Q: What does DD-r2SCANH with spin-orbit coupling give for ThLa2O4Te [P4/mmm]?
A: The excess of the least direct gap over the band gap by DD-r2SCANH is 0.04 eV.

Q: What does DFT (r2SCAN) give for Ru2TaHf [Fm-3m]?
A: The calculated band gap is 0.0 eV.